Task: estimate the r2SCAN+U result for Rb2MgVF6 [Fm-3m].
Answer: density 4.28 g/cm³ and energy above competing phases -3 meV/atom